First-principles data

formula & space group & theory & mean nearest-neighbour (NN) distance of indium for a coordination number of 5 [Å] \\
\hline
orthorhombic TlInF$_{2}$ & Imma & r²SCAN+rVV10 & 2.541 \\